{"formula": "m-hafnia", "case": "Na dopant on a Hf site (Na_Hf), charge -2, spin 1/2, about C1 symmetry, nucleus: Hf with 7 O at 1.94 to 2.28 Å, 2.1 Å from the atom with the most spin", "xc": "PBEsol on HSE06 geometries", "remark": "this charge is never the stable one; the isotropic part lacks core polarization", "isotropic component of the ¹⁷⁷Hf hyperfine tensor [MHz]": -15.9, "b(¹⁷⁷Hf) in A∥ = a + 2b [MHz]": 1.82}